Calculated properties

formula; space group; system; method; V_Mg hopping barrier E_mig for the easiest percolating pathway at the HSE06 level [eV]
Mg32S6Se25Te; P3m1, trigonal; -; a search for hops corrected in HSE06 (with a learned potential, which alone relaxed some or all structures); 0.84
MgZrCl6; P-31c; -; a search for hops corrected in HSE06 (with a learned potential, which alone relaxed some or all structures); 0.88
Cl4Li2Mg; Fd-3m, cubic; ion: Mg, by: vacancy, directions: 1; a search for hops corrected in HSE06 (with a learned potential, which alone relaxed some or all structures); 0.46
Pb2MgCl6; P-3; ion: Mg, by: vacancy, directions: 1; a search for hops corrected in HSE06 (with a learned potential, which alone relaxed some or all structures); 0.76